First-principles data

PBEsol run on Zr4SnC3(0001) surface (#194) finished: γ_surf = 2.00 J/m2
r2SCAN run on TiFeOs2Al2(10-10) surface (#164) finished: γ_surf = 2.75 J/m2
r2SCAN run on LaGa6(116) surface (#139) finished: γ_surf = 0.58 J/m2
r2SCAN+rVV10 run on LiMgMnIn12Ga2As16(100) surface (#42) finished: γ_surf = 0.71 J/m2
r2SCAN run on Co4Ni4PtAl (Cmmm), (131) surface finished: γ_surf = 2.23 J/m2
r2SCAN run on BaAu2SnSe4(010) surface (#50) finished: γ_surf = 0.15 J/m2
r2SCAN run on LaZr2N3(01-13) surface (#164) finished: γ_surf = 1.45 J/m2
r2SCAN run on CaMg5MnO8 (Immm), (001) surface finished: γ_surf = 0.91 J/m2